Simulation summary

We ran r2SCAN on bismuth substituting for tellurium (Bi_{Te}) (site 4 of 4) in trigonal HgCd5S2Te4 (P3m1) (substitution level 1/12) and found that its ΔE_sub is 1.84 eV.

We ran PBEsol on cadmium substituting for gold (Cd_{Au}) in cubic InAu2Ca (Fm-3m) (substitution level 1/16) and found that its ΔE_sub is 0.54 eV.

We ran PET-OMat-S (machine-learned potential) on carbon substituting for sulfur (C_{S}) (site 3 of 3) in monoclinic PdTa2S6 (C2/m) (substitution level 1/18) (remark: doubtful: it includes the strain energy of another functional's geometry) and found that its ΔE_sub is 3.75 eV.

When Sn substituting for In in Mg4Pt2InAl (P-6m2) (1 in 4) is calculated with HSE06 (remark: doubtful: it includes the strain energy of another functional's geometry), the ΔE_sub is -0.30 eV.